DFT results

mTASK run on rhombohedral BiFeO3 (R3c) finished: maximum site-projected spin moment = 4.181 μB; vs expt.: ordered moment = 3.75 μB (R3c, for Fe)